Crystal	Space group	Method	Mean net atomic charge of Cd from Bader analysis [e]	Mean net atomic charge of Te from Bader analysis [e]	Mean net atomic charge of Se from Bader analysis [e]
Cd3TeSe2	Fdd2	r²SCAN+rVV10	0.74	-0.61	-0.81